According to r²SCAN+rVV10, the band of the O-H stretch of weakly hydrogen-bonded OH bonded to two Zn (one mode per cell) at the reacting site after the step O-H* + SiH3(NiPr2) → O-SiH3* + HNiPr2 on amorphous InGaZnO₄ with a surface OH density of 6.9 nm⁻² (1.2 nm² cell) (remark: one small patch, and a learned potential made the glass; the product may have lower forms) has a bond length averaged over the stretching bonds of 0.969 Å, an interatomic force constant along the bond axis, from the Cartesian Hessian of 46.9 eV/Å² and a H···O hydrogen bond distance of 2.32 Å.
At the HSE06 level, Si on Hf's site next to Ti on Hf's site in HfO2 (Pca21) (charge -3, spin 3/2, about C1 symmetry, nucleus: Hf with 7 O at 2.09 to 2.19 Å, 3.91 Å from the atom with the most spin) (remark: hardly checked against measurements for such a metal; a state with opposed spins is lower; the ground state is unsure; the electron may be partly the host's own; the isotropic part lacks core polarization) shows an isotropic hyperfine coupling constant of ¹⁷⁷Hf of 3.71 MHz and a ¹⁷⁷Hf anisotropic hyperfine parameter b (A∥ = a + 2b) of 0.19 MHz.